DFT results

[r²SCAN+rVV10] unsupported (001) nanosheet comprising 6 cationic layers of m-ZrO2 (P21/c), 2×1 cell, bare, doped with 1 Ba for Zr and 1 O vacancy per 54 Å² cell, dopants in the outermost cation layer (remark: not checked against measurements): average effective coordination number of Ba = 4.3, average nearest-neighbor bond length of Ba = 2.608 Å, average net Bader charge per Ba atom = 1.60 e, smallest separation between barium and a vacant oxygen site = 1.92 Å, average change in host bond vectors far from the dopant sites = 0.04 Å